First-principles data

Task: estimate the DFT-r2SCAN result for SrSbNO$_2$ (space group Ima2).
Answer: calculated band-gap energy 0.57 eV